With r²SCAN, we obtain for hole self-trapping in CrVO4-type InVO₄ a self-trapping energy of 0.33 eV, an energy level above the valence band maximum of 1.23 eV and a structural distortion energy ΔE_dist of 0.90 eV. With r²SCAN, we obtain for a small electron polaron in Ti₂Ru₃As₂ [R3m, rhombohedral] (remark: no self-trapped carrier was found) a self-trapping energy of 0.00 eV. Calculations on a small electron polaron in Y₃Cu₃Sb₄ [I4̄3d, cubic] with r²SCAN (remark: no self-trapped carrier was found) yield a self-trapping energy of 0.00 eV. With r2SCAN+rVV10, we obtain for a self-trapped electron in WO2Cl2 [Pmc21] a self-trapping energy of 0.12 eV, an Ec − Et of 0.69 eV and a structural distortion energy ΔE_dist of 0.57 eV.